Computed values

1. Mg2Ni2O9Ta2 (space group #165): r²SCAN+U formation energy from the elements -2.7 eV per atom
2. AgAlS4Zn2 (space group #121): DFT (r2SCAN) compression modulus 75 GPa
3. Ba3Fe2O9W (space group #186): r²SCAN+U D_calc 6.90 g/cm3, energy relative to the most stable decomposition products -16 meV/atom
4. MgSe5Zn4 (space group #82), temperature: 300: Boltzmann equation in r²SCAN average lattice thermal conductivity at 300 K from the Boltzmann transport equation with r2SCAN 12.95 W/mK, lowest principal lattice thermal conductivity at 300 K from the phonon Boltzmann equation with r2SCAN force constants 12.51 W/mK, κL anisotropy (max/min) at 300 K from the r²SCAN phonon BTE 1.05, mean relative phonon linewidth at 300 K (BTE, r2SCAN) 0.89 %, coherence fraction κC/(κP + κC) at 300 K from r2SCAN BTE calculations 1.18 %
5. Hf3O8Zr (space group #121): DFT (r2SCAN) BTE-calculated LTC along the a axis at 300 K using r2SCAN 3.27 W/mK, lattice thermal conductivity along the b axis at 300 K (BTE, r2SCAN) 3.27 W/mK, r2SCAN BTE lattice thermal conductivity along c at 300 K 2.87 W/mK, phonon MFP at 50% of cumulative κL at 300 K from the Boltzmann transport equation with r2SCAN 1.3 nm, average lattice thermal conductivity κL at 300 K without isotope scattering (Boltzmann transport equation, r2SCAN) 3.14 W/mK, r2SCAN BTE 4ph share of heat-carrying phonon scattering at T = 300 K 16.0 %
6. Ba7Cu5 (space group #12): DFT (r2SCAN) D_calc 4.47 g/cm3, energy relative to the most stable decomposition products 143 meV/atom, cohesive energy per atom 2.70 eV per atom, electronic density of states at the Fermi level N(EF) 0.76 per eV per atom
7. Mg2ZrSn (space group P4/mmm): DFT (r2SCAN) G 53 GPa, modulus of elasticity 128 GPa
8. GeScSe3 (space group #36): HSE06+D3 net magnetization 0.0 μ_B/atom
9. La2O5Sn (space group #15): r²SCAN+rVV10 D_calc 5.74 g/cm3, energy relative to the most stable decomposition products 175 meV/atom, cohesive energy per atom 6.25 eV per atom
10. S2Sb2Te (space group #160): vdW-DF-cx formation energy from the elements -0.2 eV per atom
11. MgGeP2 (space group I-42d): DFT (r2SCAN) phonon thermal conductivity κph in the direction where it is highest, from the Boltzmann equation with r2SCAN at 300 K 25.86 W/mK
12. O3PbSn (space group #148): perturbation theory (r²SCAN) high-frequency dielectric constant used as input to AMSET 5.8
13. GaGe2Y2 (space group #71): optB86b-vdW D_calc 6.12 g/cm3, energy relative to the most stable decomposition products 39 meV/atom, electronic density of states at the Fermi level N(EF) 0.49 per eV per atom
14. Ag2BGaS4 (space group #82): phonons at Γ and the response to a field (r²SCAN+rVV10) static dielectric constant εs (AMSET input) 9.2, effective POP energy 36 meV
15. LiMgPdSn (space group #216): the Boltzmann equation for a metal (on r²SCAN's electron-phonon coupling, with PBEsol's spin-orbit correction) electron mean free path λ at 300 K (r2SCAN, with any SOC correction) 14.8 nm, ρph(300 K) 8.62 uOhm cm, r2SCAN square-wire resistivity ρ (w = 8 nm, T = 300 K, any SOC correction included) 21.6 uOhm cm, τ_Drude (300 K, r2SCAN, SOC-corrected where applicable) 13.6 fs, r2SCAN electrical resistivity anisotropy ratio (max/min, including any SOC correction) 1.00, electrical resistivity due to phonon scattering at 300 K in the direction of highest conductivity (r²SCAN plus any spin-orbit coupling correction) 8.62 uOhm cm
16. Hg2ZnSe2S (space group Cmc21), (310) surface: r²SCAN+rVV10 surface energy γ 0.3 J/m^2
17. MnO12Sr4Ti3 (space group #229): Boltzmann equation in the hybrid HSE06 (remark: without scattering by spins) highest-to-lowest directional ratio of lattice thermal conductivity κl at 300 K obtained by solving the BTE with HSE06 1.00, lattice thermal conductivity along the least conductive direction at 300 K (BTE, HSE06) 6.39 W/mK, HSE06-BTE ⟨κl⟩ at 300 K 6.39 W/mK, isotropically averaged κph for 50 nm grains at 300 K at the HSE06 level 5.6 W/mK
18. Hg2MgO3 (space group #36): DFT (r2SCAN) D_calc 8.51 g/cm3, energy relative to the most stable decomposition products 156 meV/atom, cohesive energy per atom 2.95 eV per atom, electronic density of states at the Fermi level N(EF) 0.00 per eV per atom
19. MgO10V4 (space group #2): r²SCAN+U volume 12 Å^3/atom
20. COTi4 (space group #109): DFT (r2SCAN) D_calc 4.82 g/cm3, energy relative to the most stable decomposition products 5 meV/atom, cohesive energy per atom 6.25 eV per atom, electronic density of states at the Fermi level N(EF) 0.35 per eV per atom
21. spinel In2O4Zn: hybrid DFT (HSE06) (remark: or more) HSE06 minimum direct CB1–CB2 splitting near the CBM 3 eV
22. La3ScO6 (space group R-3): DD-r²SCANH with spin-orbit coupling calculated band gap Eg 6.6 eV
23. TiCo3Ga2 (space group P-3m1): DFT (r2SCAN) C* value in CIELAB colour space 1, L* value 75.5, color coordinate a* 0.00, CIE 1976 colour parameter b* -1, lowest plasma energy Ep over electric-field directions 1.39 eV, ratio of the second-largest to the largest principal plasma energy 0.82
24. CoLa4Ni (space group #26): r²SCAN, at 300 K with vibrations mean atomic volume at T = 300 K (r²SCAN, lattice vibrations included) 27.04 Å^3/atom